{"compound": "Pca2_1 Hf0.5Zr0.5O2 (001) slab in vacuum (6 cation layers)", "system": "P ∥ c, Hf/Zr layer-ordered, 1×2 supercell, passivated by 2 OH⁻ on the +P face and 2 H⁺ on the −P face, 2 Dy_Hf + 1 V_O per 53 Å², dopants in the top cation layer of the +P face", "method": "r²SCAN on r²SCAN+rVV10 geometries", "remark": "not checked against measurements; includes a lasting rearrangement of the host", "Dy solution energy with bixbyite Dy2O3 as the Dy source and monoclinic HfO2 as the sink [eV per Dy]": -0.262}
{"compound": "a free-standing (101) film of 6 cation layers cut from anatase (I41/amd) TiO2", "system": "2×1 cell, bare, doped with 2 Dy for Ti and 1 O vacancy per 39 Å² cell, dopants in the middle layers", "method": "LDA on r²SCAN+rVV10 geometries", "remark": "not checked against measurements", "solution energy (taking up bixbyite Dy2O3 and giving off rutile TiO2) [eV per Dy]": 1.135, "absolute value of the change in the vacuum potential jump on dopant incorporation [eV]": 0.17}
{"compound": "a free-standing (001) film of 6 cation layers cut from monoclinic (P21/c) HfO2", "system": "2×1 cell, bare, doped with 2 Dy for Hf and 1 O vacancy per 53 Å² cell, dopants in the middle layers", "method": "one-shot HSE06 on r²SCAN+rVV10 orbitals and geometries", "remark": "not checked against measurements", "Dy solution energy with bixbyite Dy2O3 as the Dy source and monoclinic HfO2 as the sink [eV per Dy]": 0.786}